Computed values

B2GP-PLYP-D3(BJ)//ωB97X-D3(BJ) gives the gas-phase dissociative ionization e⁻ + TiCp(OMe)3 → TiCp(OMe)2 + OCH3⁺ (rearranged) + 2 e⁻ (remark: not checked against measurements) a thermochemical threshold energy at 0 K of 10.93 eV.

PBE0-D3(BJ)//ωB97X-D3(BJ) gives the gas-phase ion-pair formation e⁻ + SiH3(NHtBu) → SiH2(NHtBu)⁺ + H⁻ + e⁻ (remark: not checked against measurements) a thermochemical threshold energy at 0 K of 9.30 eV.

B2GP-PLYP-D3(BJ)//ωB97X-D3(BJ) predicts that the gas-phase ion-pair formation e⁻ + SiH3(SiMe3) → SiH2(SiMe3)⁺ + H⁻ + e⁻ (remark: not checked against measurements) has a thermochemical threshold energy at 0 K of 10.16 eV.

ωB97M-V//ωB97X-D3(BJ) gives the reaction CH2CHO(g) + e⁻ → C2H3(g) + O⁻(g) (parent molecule: vinoxy radical) (remark: not checked against measurements) a thermochemical threshold energy at 0 K of 4.04 eV.

B2GP-PLYP-D3(BJ)//ωB97X-D3(BJ) gives the gas-phase dissociative ionization e⁻ + TeO2Br → TeOBr⁺ + O + 2 e⁻ (remark: not checked against measurements) a thermochemical threshold energy at 0 K of 11.15 eV.

r2SCAN-D4//ωB97X-D3(BJ) predicts that the gas-phase dissociative electron attachment e⁻ + SOF4 → SOF3 + F⁻ (remark: not checked against measurements) has a thermochemical threshold energy at 0 K of 0.25 eV.

ωB97M-V//ωB97X-D3(BJ) predicts that the gas-phase dissociative ionization e⁻ + GaCl3(NHMe2) → GaCl3 + HNMe2⁺ + 2 e⁻ (remark: not checked against measurements) has a thermochemical threshold energy at 0 K of 9.80 eV.

r2SCAN-D4//ωB97X-D3(BJ) predicts that the gas-phase dissociative ionization e⁻ + TaF4(NHMe) → TaF3(NHMe) + F⁺ + 2 e⁻ (remark: not checked against measurements) has a thermochemical threshold energy at 0 K of 23.87 eV.

ωB97M-V//ωB97X-D3(BJ) gives the reaction RuCl3Br(g) + e⁻ → RuCl3(g) + Br⁻(g) (remark: not checked against measurements; a ground state's spin is unsure) a thermochemical threshold energy at 0 K of -1.41 eV.

r2SCAN-D4//ωB97X-D3(BJ) gives the process SnCl2I(g) + e⁻ → SnClI(g) + Cl⁺(g) + 2e⁻ (remark: not checked against measurements) a thermochemical threshold energy at 0 K of 15.19 eV.

r2SCAN-D4//ωB97X-D3(BJ) predicts that the gas-phase dissociative electron attachment e⁻ + CMe4 → CH2tBu + H⁻ (parent molecule: neopentane) (remark: not checked against measurements) has a thermochemical threshold energy at 0 K of 3.44 eV.

CCSD(T)//ωB97X-D3(BJ) predicts that the gas-phase dissociative electron attachment e⁻ + SiMe(CF3) → SiMe⁻ + CF3 (remark: not checked against measurements) has a thermochemical threshold energy at 0 K of 2.32 eV.